First-principles data

K4RhO5 in No. 79, neutral Cu interstitial, 30-atom supercell, referenced to the pure elements / HSE06 (remark: doubtful: it includes the strain energy of another functional's geometry) / formation enthalpy: 0.64 eV
Nb2Ti3C5 in C2/m, neutral H interstitial, 30-atom cell, from the pure elements / r²SCAN / formation enthalpy: 1.29 eV
IrPd2Te6 in No. 162, neutral vacant Te site, 27-atom supercell, referenced to the pure elements / BEEF-vdW (remark: doubtful: it includes the strain energy of another functional's geometry) / formation enthalpy: 1.49 eV
ordered HgS0.5Se0.5 in No. 156, neutral vacant Hg site (next to 3 S and 1 Se), 36-atom supercell, referenced to the pure elements / PET-OMat-S (machine-learned potential) / formation enthalpy: 1.81 eV
SrSc2Te4 in No. 11, neutral vacant Sr site, 28-atom supercell, referenced to the pure elements / PBEsol / formation enthalpy: 4.36 eV
Zr4InC2S in No. 187, neutral vacant C site, 32-atom supercell, referenced to the pure elements / HSE06 (remark: doubtful: it includes the strain energy of another functional's geometry) / formation enthalpy: 3.51 eV
aluminum vanadate in No. 13, neutral vacant O site (next to 2 Al and 1 V), 24-atom supercell, referenced to the pure elements / PBEsol / formation enthalpy: 4.16 eV
ordered Ge0.625Si0.375 in No. 38, neutral vacant Ge site (site 1 of 4), germanium-rich, 48 atoms/cell / LDA (remark: doubtful: it includes the strain energy of another functional's geometry) / formation enthalpy: 3.22 eV
MoRuRhCo in No. 6, neutral vacant Ru site (next to 2 Co, 4 Mo, 4 Rh and 2 Ru), 32-atom supercell, referenced to the pure elements / r²SCAN (remark: doubtful: the cells may be in different spin or electronic states, so their differences needn't come from the stated change) / formation enthalpy: 2.43 eV
TaSi7C8 in No. 8, neutral vacant Si site (site 6 of 7), 32-atom supercell, referenced to the pure elements / r²SCAN / formation enthalpy: 5.41 eV
sodium pyrosulfate in No. 2, neutral vacant O site (site 7 of 7), 44-atom supercell, referenced to the pure elements / BLYP (remark: doubtful: it includes the strain energy of another functional's geometry) / formation enthalpy: 1.84 eV
Sc6NbO12 in R-3, neutral H interstitial, 38-atom cell, from the pure elements / HSE06 (remark: doubtful: it includes the strain energy of another functional's geometry) / formation enthalpy: -3.02 eV
InGa4AlSb6 in No. 6, neutral Ga-on-Sb antisite (site 5 of 6), 24-atom supercell, referenced to the pure elements / vdW-DF (remark: doubtful: it includes the strain energy of another functional's geometry) / formation enthalpy: 0.61 eV
Pd15CuIn4 in P4/mmm, neutral Pd vacancy (site 3 of 6), 40-atom cell, from the pure elements / r²SCAN / formation enthalpy: 1.13 eV
InCuGa2O4 in No. 12, neutral vacant Cu site, 32-atom supercell, referenced to the pure elements / LDA (remark: doubtful: it includes the strain energy of another functional's geometry) / formation enthalpy: 0.35 eV
Zr5S2 in P-1, neutral Zr vacancy (3-fold site), 28-atom cell, S-rich / PBEsol / formation enthalpy: 0.97 eV
AgBi2O3F in P21/m, neutral Bi vacancy (next to 5 O), 28-atom cell, from the pure elements / HSE06 (remark: doubtful: it includes the strain energy of another functional's geometry) / formation enthalpy: 6.84 eV
Mg4Ag3Ge in R-3m, neutral Ge vacancy, 32-atom cell, from the pure elements / HSE06 (remark: doubtful: it includes the strain energy of another functional's geometry) / formation enthalpy: 0.55 eV
Fe5CoGe6 in No. 10, neutral vacant Fe site (site 2 of 4), 24-atom supercell, referenced to the pure elements / PET-OMat-S (machine-learned potential) / formation enthalpy: 0.67 eV
Ca3Pd2In3Ge in No. 157, neutral native Ca interstitial, 27-atom supercell, referenced to the pure elements / r²SCAN / formation enthalpy: 2.92 eV
Y5Ga2Sn in No. 69, neutral vacant Sn site, 32-atom supercell, referenced to the pure elements / PBEsol (remark: doubtful: it relaxed to a cell whose proportions differ from the given one's by over 8%) / formation enthalpy: 3.86 eV
Hf3TaSe8 in No. 164, neutral vacant Se site (site 3 of 4), 36-atom supercell, referenced to the pure elements / rVV10 / formation enthalpy: 3.50 eV
CaLa2CBi in No. 123, neutral Bi-on-Ca antisite, 30-atom supercell, referenced to the pure elements / PBEsol / formation enthalpy: 0.24 eV
Ca2Zn4AlGe3 in No. 115, neutral native Al interstitial, 40-atom supercell, referenced to the pure elements / HSE06 (remark: doubtful: it includes the strain energy of another functional's geometry) / formation enthalpy: 3.10 eV
ordered Hf0.5Ti0.5N in No. 141, neutral vacant Ti site, 32-atom supercell, referenced to the pure elements / revTPSS (remark: doubtful: it includes the strain energy of another functional's geometry) / formation enthalpy: 2.93 eV
TaMo3 in P4/mmm, neutral Mo vacancy (next to 4 Mo and 4 Ta), 32-atom cell, Ta-rich / r²SCAN / formation enthalpy: 3.62 eV
La2H5 in No. 141, neutral O interstitial, hydrogen-rich, 28 atoms/cell / PBEsol / formation enthalpy: -5.16 eV
Sc7As2Te2 in Imm2, neutral Te vacancy (8-fold site), 33-atom cell, from the pure elements / BEEF-vdW (remark: doubtful: it includes the strain energy of another functional's geometry) / formation enthalpy: 3.45 eV
Cs4TlBi3 in No. 25, neutral vacant Tl site, 32-atom supercell, referenced to the pure elements / r²SCAN / formation enthalpy: 0.86 eV
In6NP2As3 in No. 1, neutral vacant P site (site 1 of 2), 24-atom supercell, referenced to the pure elements / PET-OMAD-S (machine-learned potential) / formation enthalpy: 1.55 eV
CdHgZn2Se4 in Pm, neutral Zn vacancy (site 2 of 2), 32-atom cell, from the pure elements / HSE06 (remark: doubtful: it includes the strain energy of another functional's geometry) / formation enthalpy: 4.14 eV
Ta3Nb2C2N3 in No. 156, neutral vacant N site (next to 6 Ta), 40-atom supercell, referenced to the pure elements / r2SCAN+SOC / formation enthalpy: 3.69 eV